Calculations on gallium on the arsenic site near the Al2O3/GaAs(001) interface (As-terminated GaAs) (1.5 Å into the GaAs from interface 2, the lower As-terminated (001) face of GaAs against Al2O3, at a site bonded to 1 Al + 1 As + 2 Ga) with HISS (remark: one site in one model; includes a wider rearrangement of the stack; the same calculation in HSE06 missed its lab check) yield an effective correlation energy U_eff at charge state -1 of 0.21 eV.

With RPBE//rev-vdW-DF2, we obtain for the reaction Ru(tmm)(CO)3* → Ru(tmm)(CO)2* + CO* on Al-terminated RuAl(100) precovered with 14.9 Al per nm² (1.61 nm² cell, tmm: trimethylenemethane) (remark: the saddle has no imaginary mode on a rigid slab; the surface itself rearranges; the layer is metastable; the top lies below the separated reactants or products) a TS energy vs. gas-phase reactant of 0.40 eV.

With r2SCAN on HSE06 geometries, we obtain for F_{O}-F_{O} in ordered Hf0.5Zr0.5O2 [Pc, no. 7] (polar orthorhombic phase, Hf and Zr in alternate (001) planes, charge +1, spin 1/2, on the O site with 1 Hf and 2 Zr at a mean 2.11 Å and the O site with 2 Hf and 1 Zr at a mean 2.11 Å, about C1 symmetry, nucleus: O with 2 Hf at 2.02 to 2.15 Å and 1 Zr at 2.14 Å, 3.52 Å from the atom with the most spin) (remark: this charge is never the stable one) a nuclear quadrupole coupling constant of ¹⁷O of 1.62 MHz and a site spin magnetisation (Voronoi-cell integration) of 0.040 electrons.

With r²SCAN, we obtain for Al0.67Sc0.33N, layered hexagonal, buckling suppressed by constraint, cation-site dopants Zn (2.08%) and Ti (2.08%) (relaxed lattice parameters and positions (zero stress), one Al30Sc16TiZnN48 SQS, no configurational averaging) (remark: the same calculation in HSE06 missed its lab check) a calculated bandgap energy (counting any defect levels) of 1.87 eV.

With r2SCAN+rVV10, we obtain for a free-standing (001) film of 6 cation layers cut from tetragonal (P42/nmc) HfO2 (indexed on a 3.6 × 3.6 × 5.2 Å cell, at +3% biaxial strain, bare) (remark: this method missed its lab check; it may have no barrier to the lower form; only metastable) a Δd_1,2/d_bulk (cation layers counted from the surface, average of both surfaces) of 7.5 %, a Δd_2,3/d_bulk (cation layers counted from the surface, average of both surfaces) of -0.5 % and a Δd_3,4/d_bulk (cation layers counted from the surface, average of both surfaces) of 1.4 %.

With HSE06, we obtain for Co on Al's site in α-Al2O3 [R-3c] (net spin 3 μB at charge -1 and 2 μB at charge -2) a configuration-coordinate difference ΔQ between the q = -1 and q = -2 equilibrium geometries of 1.10 amu^½ Å and a ΔR_max between charge states -1 and -2 of 0.07 Å.

Calculations on CH3CH2I* → CH3CHI* + H* on Ru(0001) precovered with 1.3 dmbd nm⁻² (1.59 nm² cell, dmbd: 2,3-dimethylbutadiene) with r2SCAN+rVV10//rev-vdW-DF2 (remark: the same calculation in rev-vdW-DF2 missed its lab check on clean surfaces' barriers; any barrier to entering the layer is left out; only an estimate, as no saddle converged; further bonds break past the saddle; the top lies below the separated reactants or products) yield a TS energy vs. gas-phase reactant of -0.85 eV.

With r2SCAN molecular dynamics, we obtain for the recoil ejection of N from the surface of initially bare cubic TaN(100), then modified (N replaced by O: 5.2 per nm²) (PKA: N with 4 N–Ta bonds to the surface, depth from topmost atom: 2.38 Å, E_PKA = 11.41 eV, direction: outward normal, cell: 0.77 nm², temperature: 0 K, one trajectory) a normal kinetic energy of the N atom at 54.76 fs of 0.90 eV, a normal kinetic energy of the N atom at 70.9 fs of 0.78 eV, a normal kinetic energy of the N atom at 85.61 fs of 0.74 eV and a normal kinetic energy of the N atom at 102.33 fs of 0.71 eV.

Calculations on the etch step (*N)2(*NH)SiF + HCl(g) → (*N)(*NH)SiClF + *NH (HCl breaking the Si-N back bond (to *N)) on amorphous Si3N4 with 4.3 NH2 and 4.3 NH per nm² (at the Si that starts bonded to F at 1.61, N at 1.70, N at 1.78 and N at 1.82 Å, whose 1.78 Å bond breaks, 1.16 nm² cell) with r2SCAN+rVV10 (remark: not checked against measurements; a proton is already shared or passed in the adsorbed state; one patch of a glass that a learned potential made; one site of one small amorphous model; the surface is metastable, as it has a lower form) yield an initial-state adsorption energy E_ad (negative for binding) of -1.14 eV.

With r²SCAN, we obtain for the point defect Cd_{B} in c-BAs (remark: this charge state isn't settled) a Bader charge of the Cd atom in charge state +1 of 0.35 e.

Calculations on the point defect Ir_{Ga} in GaN (gallium nitride) (charge 0, spin 1, about Cs symmetry, nucleus: Ga with 4 N at 1.91 to 1.95 Å, 3.25 Å from the atom with the most spin, mean of 2 alike) with r2SCAN on HSE06 geometries (remark: the isotropic part lacks core polarization; in a test radical the isotropic part was over 25% off the all-electron value) yield an isotropic hyperfine parameter a(⁶⁹Ga) of 18.8 MHz and a dipolar hyperfine coupling T(⁶⁹Ga) (A∥ = A_iso + 2T) of 1.60 MHz.

Calculations on Ga_{Zr}-Sc_{Zr} in baddeleyite (ZrO2) (charge -1, spin 1/2, about C1 symmetry, nucleus: Zr with 7 O at 2.05 to 2.27 Å, 3.68 Å from the atom with the most spin) with PBEsol on HSE06 geometries (remark: this charge is never the stable one; the isotropic part is numerically unsure by about 3 MHz; the isotropic part lacks core polarization) yield a ⁹¹Zr isotropic hyperfine coupling constant of 0.88 MHz.

Calculations on Al0.75Sc0.25N:Be,O (rock salt, Be cation fraction 8.33%, O anion fraction 8.33%) (relaxed lattice parameters and positions (zero stress), one Al32Sc12Be4N44O4 SQS, no configurational averaging) with r²SCAN (remark: the same calculation in r2SCAN+rVV10 missed its lab check) yield a total energy relative to the wurtzite structure of 204.3 meV per formula unit.

Calculations on Al on Si's site next to Y on Hf's site in HfSiO4 [I41/amd] (charge -1, spin 1/2, about Cs symmetry, nucleus: Hf with 8 O at 2.09 to 2.26 Å, 2.26 Å from the atom with the most spin) with PBEsol on HSE06 geometries (remark: the isotropic part lacks core polarization) yield a Hf-177 isotropic HFCC of -10.2 MHz and a ¹⁷⁷Hf anisotropic hyperfine parameter b (A∥ = a + 2b) of -0.43 MHz.

With GGA-PBEsol, we obtain for one Zr adatom on adsorbate-free anatase TiO2(101) (remark: the same calculation in r2SCAN+rVV10 missed its lab check on barriers; the adatom is metastable, as it's lower once it enters or rearranges the surface) a ΔE_hop, easy direction of 1.803 eV.

Calculations on the band of the rock of CH3 bonded to Si (mixed with the antisymmetric Si-C stretch of CH3 bonded to Si; the 2nd highest in wavenumber of 3 such; 2 modes per cell) at the reacting site before the step O-SiMe3* + AlMe3 → O-AlMe2* + SiMe4 (earlier: SiMe3(NMe2) binds at O-H and loses NMe2 as HNMe2) on α-cristobalite SiO2(101) with 4.9 single silanols per nm² (1.6 nm² cell) with GGA-PBEsol (remark: not checked against measurements) yield an IR intensity per cell from the dynamic dipole normal to the surface of 0.2 km/mol.

Calculations on S on N's site next to Si on B's site in BN [F-43m] (charge 0, Cs symmetry) with r²SCAN (remark: may depend on the cell's size and k-points) yield a minimum Si-N bond distance at the defect site of 1.646 Å and a net μ_spin of 0 Bohr magnetons.

With RPBE, we obtain for indium at the coincidence-lattice interface between the (001) faces of Cu and TiN (solute coverage 1 atom per 0.83 nm², 13:9 coincidence cell, 33.7° rotation, TiN strained 1.5% and 1.5%) (remark: the same calculation in r2SCAN missed its lab check; an idealized interface, with no sites tried inside the TiN) a Rice-Wang strengthening energy per solute atom (positive = strengthening, negative = embrittling), solute remaining on the TiN surface of 1.05 eV.

With ωB97M-V/SMD//B3LYP-D4, we obtain for Ti(OH)3-NHTi(OH)3 + HO2⁻ in water, Ti-N cleavage with the O-O bond of HO2⁻ preserved (cluster model of the oxidized surface of a nitride of Ti) (1 M etchant, 3 more waters treated explicitly, bond from the metal to the incoming group forms first) (remark: this method missed its lab check; the metal has fewer neighbors than in many solids, so may react far more easily than its film; the metal may hold too few waters; ωB97M-V's barriers on metals are below measured ones; forms with a further bridge, which can be much lower, were left out) a gas-phase electronic contribution to the activation free energy at 25 °C of -0.1 kJ mol⁻¹, an implicit solvation term in ΔG‡ (25 °C) of 41.0 kJ mol⁻¹, a ZPE part of the Gibbs barrier (25 °C) of -13.9 kJ mol⁻¹, a thermal enthalpy correction to ΔG‡ (excluding ZPE) at 25 °C of 1.8 kJ mol⁻¹ and an entropy correction (-TΔS) to the Gibbs activation energy at 25 °C of -4.1 kJ mol⁻¹.

Calculations on Ge_3≡Ge• plus OH near the Ge(001) interface with HfO2 (0.6 Å inside the Ge from interface 2, where its bottom (001) surface meets HfO2) with r²SCAN (remark: one site in one model; the site was built around H, so may be tight; a lower structure may be missing; the passivant also bonds to other atoms; a nearby site is lower; a lower state of another sort isn't counted; its depth differs with its charge; not checked against measurements) yield an E_bind (>0 = bound) relative to free OH•, charge 0 before and after of 4.36 eV, a binding energy (positive if bound) relative to a free OH radical, Fermi level at the VBM of Ge of 4.12 eV, an energy to remove the bound OH as a free radical, with E_F at mid-gap of Ge of 3.99 eV and an OH binding energy vs. the free radical, positive when bound, E_F at the Ge CBM of 3.85 eV.

With optB88-vdW//rev-vdW-DF2, we obtain for the elementary step CHC* + O* → C2* + OH* on Rh(100) (remark: not checked against measurements) an energy change of the surface reaction, each species adsorbed on its own of 0.76 eV.

Calculations on the gas-phase silylation MoO2F2 + Si2Cl6 → MoO2(SiCl3)F + SiCl3F with ωB97X-D3(BJ) (remark: a species has a lower, rearranged form) yield a 298 K reaction entropy at 1 bar of 18.0 J/(mol K) and a zero-point energy correction to the reaction enthalpy of 0.3 kJ mol⁻¹.

Calculations on a vacancy of O next to interstitial H in wurtzite BeO [P63mc] (charge -3) with r²SCAN (remark: such values missed their lab check, which had only other elements; functionals differ on Be's initial-state shifts) yield a defect-induced change in the 1s binding energy of one beryllium atom 1.3 Å from the center of the defect (initial-state model, relative to the perfect crystal) of -4.33 eV, a defect-induced change in the 1s binding energy of one beryllium atom 1.4 Å from the center of the defect (initial-state model, relative to the perfect crystal) of -1.96 eV, a defect-induced change in the 1s binding energy of one beryllium atom 1.8 Å from the center of the defect (initial-state model, relative to the perfect crystal) of -2.64 eV, a defect-induced change in the 1s binding energy of one beryllium atom 1.9 Å from the center of the defect (initial-state model, relative to the perfect crystal) of -1.85 eV, a defect-induced change in the 1s binding energy of one beryllium atom 2.5 Å from the center of the defect (initial-state model, relative to the perfect crystal) of -1.60 eV and an initial-state Be 1s ΔBE referenced to the defect-free host (1 atom, distance to defect center 2.7 Å, algebraic minimum over 2 nonequivalent sites at that distance) of -2.65 eV.

With r2SCAN+rVV10 on rescaled rev-vdW-DF2 geometries, we obtain for O diffusion into the stepped Ir(211) surface (most weakly bound O adatom at a coverage of 15.1 atoms/nm² (11 per cell), the rest remaining adsorbed, from its most stable surface site to its most stable subsurface site within 2.15 Å of the surface) (remark: not checked against measurements) an overall electronic energy barrier (w/o ZPVE) of 2.34 eV.